Calculated properties

Formula  Symmetry  System  Theory  Remark  Surface energy [J/m²]
Li3PS4  I-42m  (100) surface, 5.5 Å film  GGA-PBEsol  -  0.48
HfSi4C5  I-4  (100) surface, 7.1 Å film  r²SCAN  -  3.71
anti-NiAs-type RhB(10-10) surface  -  11.6-Å-thick slab  GGA-PBE  doubtful: it includes the strain energy of another functional's geometry  2.35
C54 TiSi2  Fddd  (010) surface, 6.2 Å film  GGA-PBE  -  1.85